DFT results

According to r2SCAN-D4//ωB97X-D3(BJ), the gas-phase abstraction Si(OCH3)4 + NH2 → Si(OCH2)(OCH3)3 + NH3 (remark: the same calculation in ωB97M-V missed its lab check on activation energies) has an activation enthalpy at 298 K relative to the separated reactants on the doublet surface of -0.5 kJ/mol. At the PW6B95-D3(BJ)//ωB97X-D3(BJ) level, the gas-phase oxidative addition Mo(CH2CHCHCH2)2 + Si2H6 → Mo(CH2CHCHCH2)2(SiH3)2 (remark: the same calculation in ωB97M-V missed its lab check on activation energies) shows an enthalpy barrier at 298 K with respect to the free reactants on the triplet potential energy surface of 7.5 kJ/mol. According to PBE0-D3(BJ)//ωB97X-D3(BJ), the reaction of TaH2I3 with H2 to form TaH3I2 and HI in the gas phase (remark: the same calculation in ωB97M-V missed its lab check on activation energies; the saddle lies below the separated products) has a 298 K activation enthalpy for the singlet channel measured from the separated-reactant asymptote of 132.5 kJ/mol. At the ωB97M-V//ωB97X-D3(BJ) level, the abstraction (PhEt)Ru(C4H6) + NH2 → Ru(cyclo[C(CH2CH2)CHCHCHCHCH])(CH2CHCHCH2) + NH3 in the gas phase (PhEt: ethylbenzene) (remark: this method missed its lab check on activation energies) shows an activation enthalpy at 298 K relative to the separated reactants on the doublet surface of 28.1 kJ/mol. At the r2SCAN-D4//ωB97X-D3(BJ) level, the reaction of ReF6 with HI to form ReF5I and HF in the gas phase (remark: the same calculation in ωB97M-V missed its lab check on activation energies; strong spin-orbit coupling is left out) shows an activation enthalpy at 298 K relative to the separated reactants on the doublet surface of 97.5 kJ/mol. According to ωB97M-V//ωB97X-D3(BJ), the reaction of Si(OCH3)4 with CH3SH to form Si(OCH3)3(SCH3) and CH3OH in the gas phase (remark: this method missed its lab check on activation energies) has a 298 K activation enthalpy for the singlet channel measured from the separated-reactant asymptote of 127.9 kJ/mol. At the r2SCAN-D4//ωB97X-D3(BJ) level, the vapor-phase ligand metathesis of RuOF4 with SiH2Cl2 giving RuH(O)F3 and SiHCl2F (remark: not checked against measurements) shows a 298 K activation enthalpy for the singlet channel measured from the separated-reactant asymptote of 36.0 kJ/mol. According to r2SCAN-D4//ωB97X-D3(BJ), the abstraction reaction Ti(CH3)Cl3 + SiCl3 → Ti(CH3)Cl2 + SiCl4 in the gas phase (remark: the same calculation in ωB97M-V missed its lab check on activation energies) has an activation enthalpy at 298 K relative to the separated reactants on the doublet surface of 5.0 kJ/mol. At the ωB97M-V//ωB97X-D3(BJ) level, the gas-phase addition WO2Cl2 + SiH3N(CH3)2 → WO(N(CH3)2)(SiH3O)Cl2 (remark: not checked against measurements) shows a 298 K activation enthalpy for the singlet channel measured from the separated-reactant asymptote of -16.9 kJ/mol. According to r2SCAN-D4//ωB97X-D3(BJ), the gas-phase abstraction Ir(acac)3 + H → Ir(CH3C(O)CHC(CH2)O)(acac)2 + H2 (acac: acetylacetonate) (remark: the same calculation in ωB97M-V missed its lab check on activation energies) has an activation enthalpy at 298 K relative to the separated reactants on the doublet surface of -5.3 kJ/mol. According to ωB97M-V//ωB97X-D3(BJ), the gas-phase protolysis Ni(CH2CHCH2)Cp + PH3 → Ni(PH2)Cp + CH3CHCH2 (remark: this method missed its lab check on activation energies) has a 298 K activation enthalpy for the singlet channel measured from the separated-reactant asymptote of 80.1 kJ/mol. According to ωB97M-V//ωB97X-D3(BJ), the gas-phase addition MoOCl4 + SiH3N(CH3)2 → Mo(N(CH3)2)(SiH3O)Cl4 (remark: not checked against measurements) has a 298 K activation enthalpy for the singlet channel measured from the separated-reactant asymptote of 73.1 kJ/mol. At the PW6B95-D3(BJ)//ωB97X-D3(BJ) level, the gas-phase protolysis PtClI(CO)2 + HI → PtI2(CO)2 + HCl (remark: the same calculation in ωB97M-V missed its lab check on activation energies) shows a 298 K activation enthalpy for the singlet channel measured from the separated-reactant asymptote of 41.4 kJ/mol. According to ωB97M-V//ωB97X-D3(BJ), the gas-phase oxidative addition of HF to Rh(CH2CHCH2)(CO)2 to form RhH(CH2CHCH2)F(CO)2 (remark: this method missed its lab check on activation energies) has a 298 K activation enthalpy for the singlet channel measured from the separated-reactant asymptote of 151.2 kJ/mol. According to r2SCAN-D4//ωB97X-D3(BJ), the gas-phase ligand exchange Mo((CH3)3CN)2Cl2 + SiH3N(CH3)2 → Mo((CH3)3CN)2(N(CH3)2)Cl + SiH3Cl (remark: not checked against measurements) has a 298 K activation enthalpy for the singlet channel measured from the separated-reactant asymptote of 12.5 kJ/mol. At the r2SCAN-D4//ωB97X-D3(BJ) level, InCp + HBr → InBr + CpH (gas phase) (remark: the same calculation in ωB97M-V missed its lab check on activation energies) shows a 298 K activation enthalpy for the singlet channel measured from the separated-reactant asymptote of 12.4 kJ/mol.